DFT results

- SnMgAt4 (C2/m), sheet, 1-layer slab: DFT (LDA) theoretical bandgap energy 1.77 eV
- Si2As2O (Cmc21): B3LYP theoretical bandgap energy 2.44 eV
- Au8Pd (110) (I4/mmm), 18.2 Å thick: hybrid DFT (HSE06) theoretical bandgap energy 0.00 eV
- L21 InCu2Nd (110), 4.7 Å thick: DFT (r2SCAN) theoretical bandgap energy 0.00 eV
- Cd5S3Te2 (Imm2): hybrid DFT (HSE06) theoretical bandgap energy 1.09 eV [measured: CdS0.6Te0.4 (alloy): optical gap 1.54 eV (film, direct allowed transition, Tauc plot)]
- PtRbO6I (P312): r²SCAN+D3(BJ) theoretical bandgap energy 2.60 eV
- Ni2PdCo (100) (I-4m2), 5.4 Å thick: hybrid DFT (HSE06) theoretical bandgap energy 0.00 eV
- SnInAu (110) (F-43m), 7.0 Å thick: hybrid DFT (HSE06) theoretical bandgap energy 0.00 eV